{"formula": "monoclinic RuCoSi2", "sg": "P21", "xc": "DFT-r2SCAN", "remark": "the magnetic order is undecided", "FM stabilisation energy against the most favourable competing order [meV per magnetic atom]": -1}
{"formula": "triclinic V2Ti5O13", "sg": "P-1", "xc": "r2SCAN+U", "FM stabilisation energy against the most favourable competing order [meV per magnetic atom]": -23}
{"formula": "monoclinic AlCa2GeO6", "sg": "P21/c", "xc": "r2SCAN+rVV10", "remark": "the magnetic order is undecided", "FM stabilisation energy against the most favourable competing order [meV per magnetic atom]": 3}
{"formula": "tetragonal Al3RuMn", "sg": "I4mm", "xc": "DFT-r2SCAN", "FM stabilisation energy against the most favourable competing order [meV per magnetic atom]": -13}
{"formula": "Cs3NiO3", "sg": "P-1", "xc": "r2SCAN+U", "FM stabilisation energy against the most favourable competing order [meV per magnetic atom]": -1.3}
{"formula": "tetragonal Nb9Bi2O7", "sg": "I4mm", "xc": "DFT-r2SCAN", "remark": "the magnetic order is undecided", "FM stabilisation energy against the most favourable competing order [meV per magnetic atom]": 1}